Relaxed structures from a DFT study of these cases:
- (1,3-cyclohexadiene)(methylcyclopentadienyl)iridium adsorbed on bare Cu(111)
- the reaction Ir(MeCp)(chd) → Ir(chd)* + MeCp* (Ir(MeCp)(chd) = (1,3-cyclohexadiene)(methylcyclopentadienyl)iridium) on bare Cu(111)
- the reaction Ir(MeCp)(chd) → Ir(MeCp)* + chd* (Ir(MeCp)(chd) = (1,3-cyclohexadiene)(methylcyclopentadienyl)iridium) on bare Cu(111)
- the reaction Ir(MeCp)(chd) → C12H14Ir* + H* (by C-H scission; Ir(MeCp)(chd) = (1,3-cyclohexadiene)(methylcyclopentadienyl)iridium) on bare Cu(111)

They can include metastable forms and reference structures, such as a clean host or a free molecule. Learned potentials proposed many of the starting structures, and made any amorphous part.

A slab (C12Cu64H15Ir), relaxed in r2SCAN+rVV10 with the first 32 atoms held:
92
Lattice="10.07 0 0 -5.035 8.7209 0 0 0 27.5" pbc="T T F"
Cu 0 1.454 6
Cu 2.518 1.454 6
Cu 5.035 1.454 6
Cu 7.552 1.454 6
Cu -1.259 3.634 6
Cu 1.259 3.634 6
Cu 3.776 3.634 6
Cu 6.294 3.634 6
Cu -2.518 5.814 6
Cu 0 5.814 6
Cu 2.518 5.814 6
Cu 5.035 5.814 6
Cu -3.776 7.994 6
Cu -1.259 7.994 6
Cu 1.259 7.994 6
Cu 3.776 7.994 6
Cu 1.259 0.727 8.056
Cu 3.776 0.727 8.056
Cu 6.294 0.727 8.056
Cu 8.811 0.727 8.056
Cu 0 2.907 8.056
Cu 2.518 2.907 8.056
Cu 5.035 2.907 8.056
Cu 7.552 2.907 8.056
Cu -1.259 5.087 8.056
Cu 1.259 5.087 8.056
Cu 3.776 5.087 8.056
Cu 6.294 5.087 8.056
Cu -2.518 7.267 8.056
Cu 0 7.267 8.056
Cu 2.518 7.267 8.056
Cu 5.035 7.267 8.056
Cu 2.508 0.006 10.096
Cu 5.029 0.005 10.101
Cu 7.545 0.005 10.1
Cu 10.064 0.005 10.096
Cu 1.251 2.183 10.095
Cu 3.768 2.183 10.095
Cu 6.287 2.186 10.1
Cu 8.805 2.184 10.098
Cu -0.009 4.366 10.102
Cu 2.511 4.371 10.108
Cu 5.029 4.365 10.098
Cu 7.543 4.365 10.1
Cu -1.268 6.544 10.101
Cu 1.252 6.542 10.123
Cu 3.765 6.544 10.107
Cu 6.287 6.548 10.095
Cu -0.009 1.46 12.141
Cu 2.507 1.461 12.135
Cu 5.026 1.464 12.135
Cu 7.543 1.464 12.138
Cu -1.277 3.633 12.133
Cu 1.247 3.629 12.12
Cu 3.776 3.632 12.129
Cu 6.284 3.639 12.144
Cu -2.535 5.819 12.138
Cu -0.031 5.815 12.145
Cu 5.036 5.818 12.129
Cu -3.786 8.001 12.138
Cu -1.275 8.004 12.124
Cu 1.252 8.012 12.14
Cu 3.776 8.01 12.126
Cu 2.517 5.821 12.171
H -1.015 8.572 14.55
H 1.574 4.034 14.8
H 3.507 5.925 14.79
C 1.422 5.097 14.925
C 2.445 6.102 14.882
H -0.813 5.275 15.147
C 0.156 5.75 15.123
C 1.819 7.368 15.11
H 2.323 8.321 15.173
C 0.412 7.159 15.288
C -0.616 8.213 15.51
H 4.843 0.354 16.028
H -1.454 7.827 16.091
Ir 1.402 6.034 16.907
H 1.999 3.516 17.945
C 1.593 4.452 18.323
H 3.63 5.356 18.524
C 2.557 5.486 18.594
H 0.045 7.726 18.646
H -0.346 3.643 18.692
C 0.526 6.752 18.707
C 1.963 6.77 18.806
H 2.56 7.669 18.908
H -1.302 5.707 19.064
C 0.36 4.31 19.192
C -0.273 5.687 19.43
H 0.627 3.826 20.139
H -0.32 5.923 20.5

A slab (C12Cu64H15Ir), relaxed in r2SCAN+rVV10 with the first 32 atoms held:
92
Lattice="10.07 0 0 -5.035 8.7209 0 0 0 27.5" pbc="T T F"
Cu 0 1.454 6
Cu 2.518 1.454 6
Cu 5.035 1.454 6
Cu 7.552 1.454 6
Cu -1.259 3.634 6
Cu 1.259 3.634 6
Cu 3.776 3.634 6
Cu 6.294 3.634 6
Cu -2.518 5.814 6
Cu 0 5.814 6
Cu 2.518 5.814 6
Cu 5.035 5.814 6
Cu -3.776 7.994 6
Cu -1.259 7.994 6
Cu 1.259 7.994 6
Cu 3.776 7.994 6
Cu 1.259 0.727 8.056
Cu 3.776 0.727 8.056
Cu 6.294 0.727 8.056
Cu 8.811 0.727 8.056
Cu 0 2.907 8.056
Cu 2.518 2.907 8.056
Cu 5.035 2.907 8.056
Cu 7.552 2.907 8.056
Cu -1.259 5.087 8.056
Cu 1.259 5.087 8.056
Cu 3.776 5.087 8.056
Cu 6.294 5.087 8.056
Cu -2.518 7.267 8.056
Cu 0 7.267 8.056
Cu 2.518 7.267 8.056
Cu 5.035 7.267 8.056
Cu 2.509 0.004 10.098
Cu 5.026 0.003 10.097
Cu 7.544 0.004 10.097
Cu 10.062 0.006 10.101
Cu 1.249 2.185 10.098
Cu 3.767 2.191 10.11
Cu 6.284 2.187 10.105
Cu 8.805 2.186 10.099
Cu -0.009 4.368 10.095
Cu 2.513 4.364 10.109
Cu 5.024 4.361 10.115
Cu 7.545 4.367 10.101
Cu -1.265 6.546 10.096
Cu 1.248 6.545 10.094
Cu 3.768 6.545 10.099
Cu 6.286 6.546 10.1
Cu 5.023 1.45 12.127
Cu -0.011 1.459 12.142
Cu 2.496 1.452 12.129
Cu 7.549 1.456 12.129
Cu -1.263 3.641 12.138
Cu 1.238 3.639 12.129
Cu 6.3 3.642 12.142
Cu -2.521 5.827 12.131
Cu -0.011 5.821 12.14
Cu 2.498 5.831 12.127
Cu 5.026 5.83 12.129
Cu -3.786 8.001 12.144
Cu -1.27 7.999 12.137
Cu 1.246 7.997 12.134
Cu 3.767 8.001 12.138
Cu 3.757 3.64 12.174
H 7.125 0.853 14.53
H 2.792 3.786 14.788
H 4.842 5.545 14.762
C 3.84 3.542 14.888
C 4.924 4.474 14.889
H 3.814 1.329 15.248
C 4.382 2.246 15.179
C 6.128 3.746 15.158
H 7.121 4.168 15.21
C 5.808 2.349 15.321
C 6.775 1.232 15.504
H 6.315 0.396 16.031
H 7.653 1.56 16.063
Ir 4.857 3.483 16.937
H 3.112 1.862 18.387
H 6.977 4.525 18.403
H 2.685 4.347 18.54
C 3.958 2.508 18.607
C 3.675 3.92 18.638
C 6.072 3.961 18.614
C 4.853 4.731 18.646
H 4.808 5.81 18.561
H 5.208 0.896 19.244
H 7.113 2.194 19.197
C 6.257 2.779 19.542
C 4.986 1.92 19.553
H 6.509 3.131 20.55
H 4.561 1.854 20.562

A slab (C12Cu64H15Ir), relaxed in r2SCAN+rVV10 with the first 32 atoms held:
92
Lattice="10.07 0 0 -5.035 8.7209 0 0 0 27.5" pbc="T T F"
Cu 0 1.454 6
Cu 2.518 1.454 6
Cu 5.035 1.454 6
Cu 7.552 1.454 6
Cu -1.259 3.634 6
Cu 1.259 3.634 6
Cu 3.776 3.634 6
Cu 6.294 3.634 6
Cu -2.518 5.814 6
Cu 0 5.814 6
Cu 2.518 5.814 6
Cu 5.035 5.814 6
Cu -3.776 7.994 6
Cu -1.259 7.994 6
Cu 1.259 7.994 6
Cu 3.776 7.994 6
Cu 1.259 0.727 8.056
Cu 3.776 0.727 8.056
Cu 6.294 0.727 8.056
Cu 8.811 0.727 8.056
Cu 0 2.907 8.056
Cu 2.518 2.907 8.056
Cu 5.035 2.907 8.056
Cu 7.552 2.907 8.056
Cu -1.259 5.087 8.056
Cu 1.259 5.087 8.056
Cu 3.776 5.087 8.056
Cu 6.294 5.087 8.056
Cu -2.518 7.267 8.056
Cu 0 7.267 8.056
Cu 2.518 7.267 8.056
Cu 5.035 7.267 8.056
Cu 2.508 0.005 10.096
Cu 5.026 0.004 10.099
Cu 7.545 0.004 10.097
Cu 10.066 0.004 10.094
Cu 1.252 2.182 10.097
Cu 3.768 2.184 10.099
Cu 6.285 2.185 10.1
Cu 8.804 2.184 10.096
Cu -0.006 4.369 10.11
Cu 2.511 4.368 10.107
Cu 5.028 4.364 10.099
Cu 7.543 4.365 10.098
Cu -1.265 6.544 10.107
Cu 1.249 6.541 10.114
Cu 3.767 6.544 10.104
Cu 6.287 6.547 10.096
Cu -0.008 1.455 12.131
Cu 2.509 1.456 12.139
Cu 5.025 1.46 12.142
Cu 7.543 1.458 12.138
Cu -1.275 3.634 12.125
Cu 1.255 3.626 12.128
Cu 3.775 3.632 12.134
Cu 6.285 3.638 12.143
Cu -2.534 5.818 12.137
Cu 5.034 5.818 12.132
Cu -3.785 7.999 12.141
Cu -1.276 8.007 12.131
Cu 1.249 8.011 12.124
Cu 3.775 8.007 12.126
Cu -0.023 5.819 12.165
Cu 2.519 5.82 12.153
H -0.597 2.766 14.571
H 1.196 7.685 14.728
H 3.403 6.132 14.886
C 1.21 6.613 14.866
C 2.381 5.792 14.974
C 0.07 5.773 15.056
H -0.96 6.098 15.079
C 1.959 4.435 15.206
H 2.6 3.569 15.273
C 0.523 4.434 15.304
C -0.341 3.242 15.528
H -1.276 3.519 16.017
H 0.17 2.498 16.14
Ir 1.382 5.663 16.923
H 3.717 6.704 18.035
C 2.845 6.16 18.391
H 1.609 8.026 18.473
C 1.654 6.949 18.582
H -0.142 4.102 18.651
C 0.736 4.739 18.73
C 0.478 6.156 18.769
H -0.511 6.598 18.81
H 3.944 4.396 18.872
H 2.05 3.125 19.206
C 3.149 4.999 19.316
C 1.884 4.155 19.527
H 3.539 5.376 20.269
H 1.611 4.11 20.588

A slab (C12Cu64H15Ir), relaxed in r2SCAN+rVV10 with the first 32 atoms held:
92
Lattice="10.07 0 0 -5.035 8.7209 0 0 0 27.5" pbc="T T F"
Cu 0 1.454 6
Cu 2.518 1.454 6
Cu 5.035 1.454 6
Cu 7.552 1.454 6
Cu -1.259 3.634 6
Cu 1.259 3.634 6
Cu 3.776 3.634 6
Cu 6.294 3.634 6
Cu -2.518 5.814 6
Cu 0 5.814 6
Cu 2.518 5.814 6
Cu 5.035 5.814 6
Cu -3.776 7.994 6
Cu -1.259 7.994 6
Cu 1.259 7.994 6
Cu 3.776 7.994 6
Cu 1.259 0.727 8.056
Cu 3.776 0.727 8.056
Cu 6.294 0.727 8.056
Cu 8.811 0.727 8.056
Cu 0 2.907 8.056
Cu 2.518 2.907 8.056
Cu 5.035 2.907 8.056
Cu 7.552 2.907 8.056
Cu -1.259 5.087 8.056
Cu 1.259 5.087 8.056
Cu 3.776 5.087 8.056
Cu 6.294 5.087 8.056
Cu -2.518 7.267 8.056
Cu 0 7.267 8.056
Cu 2.518 7.267 8.056
Cu 5.035 7.267 8.056
Cu 2.507 0.005 10.098
Cu 5.026 0.006 10.099
Cu 7.547 0.005 10.099
Cu 10.062 0.004 10.1
Cu 1.25 2.184 10.1
Cu 3.767 2.186 10.101
Cu 6.286 2.186 10.102
Cu 8.804 2.185 10.1
Cu -0.008 4.367 10.106
Cu 2.511 4.366 10.1
Cu 5.028 4.366 10.101
Cu 7.543 4.366 10.101
Cu -1.268 6.544 10.102
Cu 1.25 6.543 10.101
Cu 3.771 6.547 10.1
Cu 6.286 6.546 10.102
Cu -0.01 1.457 12.14
Cu 2.509 1.457 12.139
Cu 5.025 1.462 12.136
Cu 7.543 1.459 12.138
Cu -1.273 3.637 12.132
Cu 1.253 3.635 12.126
Cu 3.772 3.639 12.137
Cu 6.284 3.64 12.142
Cu -2.53 5.821 12.143
Cu -0.013 5.829 12.145
Cu 2.513 5.824 12.133
Cu 5.026 5.821 12.143
Cu -3.788 8 12.14
Cu -1.274 8.002 12.128
Cu 1.252 8.001 12.124
Cu 3.768 8.001 12.141
H 1.429 4.355 14.291
H 1.114 8.305 14.519
H -1.131 4.078 14.6
H -1.561 8.002 14.805
C 0.965 4.285 15.277
C -0.447 4.135 15.446
C 0.587 8.078 15.438
C -0.82 7.926 15.589
H 3.263 7.767 16.116
Ir 0.182 5.989 16.258
H 2.709 4.819 16.406
C 1.677 4.489 16.51
C 1.212 7.891 16.709
C -0.856 4.211 16.824
H -1.925 4.312 16.994
C -1.08 7.641 16.962
C 2.669 8.04 16.99
H 7.94 0.356 17.244
H -2.052 7.472 17.399
H 1.901 2.62 17.547
C 1.403 3.587 17.696
C 0.171 7.646 17.67
H -0.396 2.354 17.804
H 2.975 7.409 17.826
C -0.111 3.411 17.876
H 1.85 4.031 18.589
H 0.307 7.522 18.733
H -0.424 3.749 18.867

A slab (C12Cu64H15Ir), relaxed in r2SCAN+rVV10 with the first 32 atoms held:
92
Lattice="10.07 0 0 -5.035 8.7209 0 0 0 27.5" pbc="T T F"
Cu 0 1.454 6
Cu 2.518 1.454 6
Cu 5.035 1.454 6
Cu 7.552 1.454 6
Cu -1.259 3.634 6
Cu 1.259 3.634 6
Cu 3.776 3.634 6
Cu 6.294 3.634 6
Cu -2.518 5.814 6
Cu 0 5.814 6
Cu 2.518 5.814 6
Cu 5.035 5.814 6
Cu -3.776 7.994 6
Cu -1.259 7.994 6
Cu 1.259 7.994 6
Cu 3.776 7.994 6
Cu 1.259 0.727 8.056
Cu 3.776 0.727 8.056
Cu 6.294 0.727 8.056
Cu 8.811 0.727 8.056
Cu 0 2.907 8.056
Cu 2.518 2.907 8.056
Cu 5.035 2.907 8.056
Cu 7.552 2.907 8.056
Cu -1.259 5.087 8.056
Cu 1.259 5.087 8.056
Cu 3.776 5.087 8.056
Cu 6.294 5.087 8.056
Cu -2.518 7.267 8.056
Cu 0 7.267 8.056
Cu 2.518 7.267 8.056
Cu 5.035 7.267 8.056
Cu 2.511 0.006 10.096
Cu 5.026 0.006 10.095
Cu 7.546 0.005 10.102
Cu 10.062 0.005 10.101
Cu 1.252 2.184 10.098
Cu 3.768 2.183 10.096
Cu 6.286 2.183 10.096
Cu 8.804 2.186 10.1
Cu -0.009 4.365 10.1
Cu 2.508 4.365 10.102
Cu 5.028 4.37 10.108
Cu 7.546 4.365 10.098
Cu -1.266 6.547 10.095
Cu 1.25 6.544 10.1
Cu 3.769 6.543 10.123
Cu 6.283 6.544 10.107
Cu -0.009 1.464 12.138
Cu 2.508 1.46 12.141
Cu 5.025 1.46 12.135
Cu 7.543 1.463 12.136
Cu -1.268 3.639 12.144
Cu 1.241 3.633 12.134
Cu 3.765 3.63 12.122
Cu 6.293 3.632 12.13
Cu -2.518 5.818 12.13
Cu -0.018 5.819 12.138
Cu 2.486 5.813 12.143
Cu -3.777 8.009 12.126
Cu -1.269 8.001 12.137
Cu 1.242 8.004 12.123
Cu 3.769 8.011 12.144
Cu 5.033 5.821 12.167
H 1.311 8.403 14.536
H 4.18 4.047 14.821
H 5.999 6.047 14.796
C 3.967 5.101 14.939
C 4.929 6.163 14.888
C 2.664 5.68 15.132
C 4.23 7.392 15.103
H 1.725 5.149 15.159
H 4.677 8.374 15.161
C 2.838 7.102 15.284
C 1.749 8.096 15.497
H 7.161 0.275 15.984
H 0.947 7.674 16.104
Ir 3.894 6.051 16.913
H 4.624 3.579 17.975
C 4.171 4.496 18.344
H 6.16 5.508 18.524
C 5.082 5.582 18.6
H 2.457 7.689 18.641
H 2.282 3.585 18.741
C 2.987 6.742 18.709
C 4.422 6.835 18.804
H 4.971 7.764 18.896
H 1.218 5.603 19.072
C 2.953 4.3 19.223
C 2.245 5.644 19.443
H 3.254 3.85 20.177
H 2.181 5.89 20.51

A slab (C12Cu64H15Ir), relaxed in r2SCAN+rVV10 with the first 32 atoms held:
92
Lattice="10.07 0 0 -5.035 8.7209 0 0 0 27.5" pbc="T T F"
Cu 0 1.454 6
Cu 2.518 1.454 6
Cu 5.035 1.454 6
Cu 7.552 1.454 6
Cu -1.259 3.634 6
Cu 1.259 3.634 6
Cu 3.776 3.634 6
Cu 6.294 3.634 6
Cu -2.518 5.814 6
Cu 0 5.814 6
Cu 2.518 5.814 6
Cu 5.035 5.814 6
Cu -3.776 7.994 6
Cu -1.259 7.994 6
Cu 1.259 7.994 6
Cu 3.776 7.994 6
Cu 1.259 0.727 8.056
Cu 3.776 0.727 8.056
Cu 6.294 0.727 8.056
Cu 8.811 0.727 8.056
Cu 0 2.907 8.056
Cu 2.518 2.907 8.056
Cu 5.035 2.907 8.056
Cu 7.552 2.907 8.056
Cu -1.259 5.087 8.056
Cu 1.259 5.087 8.056
Cu 3.776 5.087 8.056
Cu 6.294 5.087 8.056
Cu -2.518 7.267 8.056
Cu 0 7.267 8.056
Cu 2.518 7.267 8.056
Cu 5.035 7.267 8.056
Cu 2.508 0.005 10.098
Cu 5.029 0.005 10.098
Cu 7.546 0.003 10.099
Cu 10.06 0.003 10.099
Cu 1.25 2.184 10.101
Cu 3.768 2.185 10.102
Cu 6.287 2.185 10.101
Cu 8.803 2.182 10.099
Cu -0.008 4.366 10.106
Cu 2.512 4.365 10.1
Cu 5.027 4.365 10.101
Cu 7.542 4.365 10.101
Cu -1.268 6.543 10.103
Cu 1.25 6.544 10.103
Cu 3.77 6.545 10.099
Cu 6.286 6.544 10.102
Cu -0.009 1.454 12.136
Cu 2.509 1.458 12.14
Cu 5.027 1.46 12.138
Cu 7.54 1.454 12.137
Cu -1.277 3.633 12.124
Cu 1.254 3.635 12.13
Cu 3.768 3.639 12.142
Cu 6.28 3.638 12.141
Cu -2.53 5.817 12.144
Cu -0.011 5.826 12.146
Cu 2.512 5.822 12.135
Cu 5.025 5.819 12.141
Cu -3.788 8 12.134
Cu -1.269 8.004 12.12
Cu 1.253 8 12.136
Cu 3.768 7.998 12.142
H -1.396 3.413 14.436
H 0.988 4.439 14.367
H -0.638 8.038 14.522
H -3.103 6.957 14.802
C -0.828 3.631 15.342
C 0.485 4.195 15.304
C -1.077 7.666 15.441
C -2.375 7.102 15.588
H 1.574 8.164 16.124
Ir -0.842 5.548 16.243
C 0.997 4.53 16.606
H 1.892 5.149 16.616
H 7.645 3.302 16.736
C -1.362 3.521 16.673
C -0.422 7.664 16.711
C -2.539 6.747 16.96
C 0.925 8.236 16.999
H 5.877 0.573 17.266
H -3.417 6.293 17.393
H 1.653 2.731 17.579
H -0.489 1.831 17.677
C 0.901 3.516 17.73
C -1.348 7.115 17.67
C -0.514 2.924 17.779
H 1.405 7.717 17.828
H -0.988 3.136 18.74
H 1.149 4.005 18.675
H -1.18 7.026 18.732

A slab (C12Cu64H15Ir), relaxed in r2SCAN+rVV10 with the first 32 atoms held:
92
Lattice="10.07 0 0 -5.035 8.7209 0 0 0 27.5" pbc="T T F"
Cu 0 1.454 6
Cu 2.518 1.454 6
Cu 5.035 1.454 6
Cu 7.552 1.454 6
Cu -1.259 3.634 6
Cu 1.259 3.634 6
Cu 3.776 3.634 6
Cu 6.294 3.634 6
Cu -2.518 5.814 6
Cu 0 5.814 6
Cu 2.518 5.814 6
Cu 5.035 5.814 6
Cu -3.776 7.994 6
Cu -1.259 7.994 6
Cu 1.259 7.994 6
Cu 3.776 7.994 6
Cu 1.259 0.727 8.056
Cu 3.776 0.727 8.056
Cu 6.294 0.727 8.056
Cu 8.811 0.727 8.056
Cu 0 2.907 8.056
Cu 2.518 2.907 8.056
Cu 5.035 2.907 8.056
Cu 7.552 2.907 8.056
Cu -1.259 5.087 8.056
Cu 1.259 5.087 8.056
Cu 3.776 5.087 8.056
Cu 6.294 5.087 8.056
Cu -2.518 7.267 8.056
Cu 0 7.267 8.056
Cu 2.518 7.267 8.056
Cu 5.035 7.267 8.056
Cu 2.517 0.006 10.105
Cu 5.029 0.015 10.108
Cu 7.538 0.002 10.104
Cu 1.255 2.191 10.11
Cu 3.781 2.194 10.105
Cu 6.291 2.212 10.125
Cu 8.811 2.157 10.057
Cu -2.519 4.369 10.084
Cu 0.007 4.371 10.089
Cu 2.519 4.363 10.111
Cu 5.056 4.361 10.134
Cu 1.234 6.534 10.129
Cu 3.765 6.538 10.108
Cu -1.255 6.55 10.101
Cu 6.274 6.559 10.069
Cu 5.019 8.718 10.1
Cu -1.213 3.526 12.037
Cu 0.01 1.427 12.127
Cu 7.533 1.448 12.128
Cu 2.528 1.471 12.146
Cu 2.498 5.816 12.149
Cu -2.591 5.917 12.073
Cu -3.794 8.029 12.125
Cu 1.235 7.992 12.137
Cu 5.041 1.482 12.154
Cu 1.262 3.639 12.169
Cu 3.791 3.646 12.153
Cu 5.01 5.832 12.15
Cu -1.261 8.018 12.155
Cu 3.752 7.991 12.157
Cu 6.376 3.692 12.326
Cu -0.064 5.78 12.257
Ir -1.74 4.755 13.995
H -0.842 1.775 14.475
H 2.776 8.511 14.775
C -0.487 0.918 15.044
H 0.178 7.53 15.143
H 1.256 6.135 15.245
H 4.869 6.76 15.246
C 3.767 8.558 15.219
H 1.532 1.743 15.288
H -2.517 7.115 15.517
C 0.841 0.98 15.635
C -0.782 5.711 15.726
C -2.162 6.107 15.672
C 0.396 6.621 15.708
H 6.019 4.895 15.759
C 7.097 4.934 15.79
C -2.101 3.804 15.939
C -0.754 4.284 15.906
H 0.138 3.682 15.993
C 4.307 7.377 15.968
H 7.664 2.776 16.05
H 3.503 6.745 16.351
C 1.175 0.14 16.625
H 0.669 6.908 16.73
H 2.132 0.231 17.129
C 5.232 7.824 17.1
H 5.756 6.964 17.524
H 4.636 8.254 17.92

A slab (C12Cu64H15Ir), relaxed in r2SCAN+rVV10 with the first 32 atoms held:
92
Lattice="10.07 0 0 -5.035 8.7209 0 0 0 27.5" pbc="T T F"
Cu 0 1.454 6
Cu 2.518 1.454 6
Cu 5.035 1.454 6
Cu 7.552 1.454 6
Cu -1.259 3.634 6
Cu 1.259 3.634 6
Cu 3.776 3.634 6
Cu 6.294 3.634 6
Cu -2.518 5.814 6
Cu 0 5.814 6
Cu 2.518 5.814 6
Cu 5.035 5.814 6
Cu -3.776 7.994 6
Cu -1.259 7.994 6
Cu 1.259 7.994 6
Cu 3.776 7.994 6
Cu 1.259 0.727 8.056
Cu 3.776 0.727 8.056
Cu 6.294 0.727 8.056
Cu 8.811 0.727 8.056
Cu 0 2.907 8.056
Cu 2.518 2.907 8.056
Cu 5.035 2.907 8.056
Cu 7.552 2.907 8.056
Cu -1.259 5.087 8.056
Cu 1.259 5.087 8.056
Cu 3.776 5.087 8.056
Cu 6.294 5.087 8.056
Cu -2.518 7.267 8.056
Cu 0 7.267 8.056
Cu 2.518 7.267 8.056
Cu 5.035 7.267 8.056
Cu 2.528 0.004 10.112
Cu 10.055 0.001 10.101
Cu 1.259 2.179 10.11
Cu 3.785 2.195 10.133
Cu 6.278 2.171 10.114
Cu 8.804 2.172 10.09
Cu 0.002 4.36 10.09
Cu 2.511 4.35 10.079
Cu 5.029 4.356 10.093
Cu 7.552 4.354 10.081
Cu -3.775 6.547 10.071
Cu 3.773 6.547 10.078
Cu -1.262 6.57 10.107
Cu 1.243 6.566 10.085
Cu 2.505 8.704 10.136
Cu 5.021 0.009 10.174
Cu -0.011 1.451 12.144
Cu 2.492 1.474 12.127
Cu 7.578 1.463 12.115
Cu -1.263 3.623 12.121
Cu 6.296 3.668 12.12
Cu -2.521 5.792 12.082
Cu -0.018 5.79 12.088
Cu 2.454 5.829 12.051
Cu 5.088 5.835 12.099
Cu -3.805 8.002 12.105
Cu 5.032 1.516 12.206
Cu 1.256 3.642 12.173
Cu 3.75 3.71 12.214
Cu 3.787 7.949 12.211
Cu 1.259 7.99 12.232
Cu -1.329 7.961 12.251
Ir 3.697 5.457 14.092
C 5.641 0.976 14.303
C 4.239 1.208 14.301
H 3.758 2.166 14.447
C 0.821 8.28 14.382
C -1.447 8.651 14.406
H 6.406 1.727 14.462
C -0.454 7.643 14.501
H 0.073 5.55 14.623
H 1.762 7.805 14.633
H -1.662 5.872 14.731
H -2.493 8.519 14.651
C -0.675 6.253 15.004
H 5.933 6.902 14.956
H 6.534 4.501 15.284
C 5.241 6.178 15.377
C 3.979 6.689 15.823
H 3.732 7.744 15.795
H 2.68 3.573 15.93
C 3.444 4.346 15.909
C 5.871 4.967 16.021
C 2.989 5.696 16.085
H -0.607 6.247 16.1
H 5.058 2.954 16.171
H 1.957 5.968 16.273
C 4.796 3.967 16.478
H 6.506 5.282 16.859
H 4.723 3.95 17.572

A slab (C12Cu64H15Ir), relaxed in r2SCAN+rVV10 with the first 32 atoms held:
92
Lattice="10.07 0 0 -5.035 8.7209 0 0 0 27.5" pbc="T T F"
Cu 0 1.454 6
Cu 2.518 1.454 6
Cu 5.035 1.454 6
Cu 7.552 1.454 6
Cu -1.259 3.634 6
Cu 1.259 3.634 6
Cu 3.776 3.634 6
Cu 6.294 3.634 6
Cu -2.518 5.814 6
Cu 0 5.814 6
Cu 2.518 5.814 6
Cu 5.035 5.814 6
Cu -3.776 7.994 6
Cu -1.259 7.994 6
Cu 1.259 7.994 6
Cu 3.776 7.994 6
Cu 1.259 0.727 8.056
Cu 3.776 0.727 8.056
Cu 6.294 0.727 8.056
Cu 8.811 0.727 8.056
Cu 0 2.907 8.056
Cu 2.518 2.907 8.056
Cu 5.035 2.907 8.056
Cu 7.552 2.907 8.056
Cu -1.259 5.087 8.056
Cu 1.259 5.087 8.056
Cu 3.776 5.087 8.056
Cu 6.294 5.087 8.056
Cu -2.518 7.267 8.056
Cu 0 7.267 8.056
Cu 2.518 7.267 8.056
Cu 5.035 7.267 8.056
Cu 2.515 0.001 10.082
Cu 5.027 0.008 10.09
Cu 7.539 0.01 10.085
Cu 1.254 2.204 10.109
Cu 3.772 2.183 10.098
Cu 8.803 2.179 10.088
Cu -0.006 4.368 10.081
Cu 2.52 4.366 10.084
Cu 5.051 4.356 10.134
Cu 7.53 4.361 10.123
Cu -3.77 6.538 10.103
Cu -1.269 6.514 10.148
Cu 1.248 6.548 10.08
Cu 3.752 6.535 10.107
Cu 5.03 8.718 10.079
Cu 6.292 2.226 10.161
Cu 0.002 1.441 12.117
Cu 7.553 1.442 12.133
Cu 2.505 1.451 12.114
Cu 5.037 1.464 12.125
Cu -1.239 3.606 12.061
Cu 3.78 3.624 12.117
Cu 4.987 5.837 12.095
Cu -3.779 8.007 12.1
Cu -1.273 7.989 12.111
Cu 1.254 8.011 12.107
Cu 3.759 8.009 12.111
Cu 1.269 3.635 12.169
Cu -2.532 5.78 12.238
Cu 0.017 5.823 12.171
Cu 2.501 5.816 12.181
Cu 6.27 3.663 12.496
H 1.25 5.076 13.13
C 7.225 4.703 13.998
H 4.835 0.622 14.139
H -1.178 3.163 14.224
H 3.288 2.301 14.415
H 4.739 6.175 14.352
H -4.171 7.485 14.616
C -1.795 3.933 14.68
C 5.551 6.52 15.005
C 6.661 5.531 15.077
C 4.717 0.87 15.209
C 3.676 1.972 15.391
H 6.898 0.662 15.483
Ir 6.382 3.436 15.673
H -0.632 8.65 15.682
C 6.059 1.297 15.758
H 2.806 1.612 15.956
C -1.648 4.355 16.024
H 5.123 6.69 15.997
C 4.294 3.156 16.1
H 3.684 4.056 16.121
C -2.645 5.334 16.267
H -0.935 3.969 16.737
C 6.094 1.885 17.069
H -2.832 5.835 17.207
C 5.107 2.909 17.262
H 6.857 1.685 17.811
H 5.094 3.519 18.158
